| Crystal | Symmetry | Case | Functional | Remark | Calculated band gap [eV] | experiment |
|---|---|---|---|---|---|---|
| B20 iron monosilicide | - | +1.6% uniaxial strain along [111] | DFT (PBEsol) | doubtful: the gap is so narrow that the bands may be crossed or inverted | 0.10 | unstrained FeSi (B20, P213): band gap = 0.06 eV (approximate value) |
| GeSi3O8 | #5 | +1.6% uniaxial strain along [010] | HSE06@PBE | - | 6.81 | - |
| Sn8AuPt | #21 | +1.2% biaxial strain in the (010) plane | DFT (PBE) | - | 0.00 | - |
| Al3Cd5 | #22 | - | DFT-LDA | - | 0.00 | - |
| LaAlPb | I41md | - | revTPSS | - | 0.00 | - |
| cubic scandium trifluoride | - | - | vdW-DF2 | - | 5.92 | - |
| orthorhombic tungsten semicarbide | - | - | WC | - | 0.00 | band gap = 0 eV (orthorhombic, metallic, no gap) |
| SrInTiO4 | I4mm | at 5 GPa | r2SCAN meta-GGA | - | 0.00 | - |
| Bi2ZnSiO6 | #146 | - | HSEsol | - | 4.08 | - |
| alpha2-GaTi3 | - | +1.5% biaxial strain in the (0001) plane | DFT (PBE) | - | 0.00 | - |
| In2GeSiO7 | #8 | +2% uniaxial strain along [010] | HSE06@PBE | - | 4.21 | - |
| AuTlI4 | P21/c | - | HSE06 hybrid DFT | - | 0.67 | - |